2D MoS2 (one layer) with added H at 1.4 nm⁻², recoil ejection of H from the surface, momentum imparted along the outward normal to the topmost atom, H, held to the surface by 1 H-S bond, 1.40 nm² surface cell at 0 K | r2SCAN molecular dynamics (remark: not checked against measurements) | outward kinetic energy of the emitted hydrogen atom far from the surface, estimated for a recoil of 1.239 eV: 0.05 eV | outward kinetic energy of the emitted hydrogen atom far from the surface, estimated for a recoil of 1.9 eV: 0.73 eV